Computed values

## amorphous HfO2 surface bearing 6.7 OH groups per nm², tetrakis(tert-butoxo)hafnium adsorbed on a full inhibitor layer of trimethoxy(propyl)silane (bound by Si(nPr)(OMe)3 + H* → SiC5H13O2* + CH4O; 2.5 per nm²), simulation cell cross-section 1.19 nm²
optB88-vdW//r2SCAN+rVV10 results
remark: not checked against measurements; crowded by its periodic images; one patch of a glass that a learned potential made
molecular adsorption energy (negative if bound): -1.28 eV

## amorphous SiO2 surface bearing 4.1 OH groups per nm², octylphosphonic acid adsorbed, simulation cell cross-section 2.90 nm²
ωB97M-V//r2SCAN+rVV10 results
remark: not checked against measurements; one patch of a glass that a learned potential made; the slab has a lower form
molecular adsorption energy (negative if bound): -1.79 eV

## bare Ru(0001), (cyclopentadienyl)tris(dimethylamido)hafnium adsorbed on a full inhibitor layer of benzaldehyde (bound by benzaldehyde → C7H5O* + ½ H2; 2.5 per nm²), 1.57 nm² cell
optB88-vdW//r2SCAN+rVV10 results
remark: not checked against measurements
molecular adsorption energy (negative if bound): -1.18 eV

## bare W(110), bis(2,4-dimethylpentadienyl)ruthenium adsorbed, 1.13 nm² cell
RPBE//r2SCAN+rVV10 results
remark: not checked against measurements; crowded by its periodic images; the adsorbed molecule has a nearly broken bond
molecular adsorption energy (negative if bound): -1.21 eV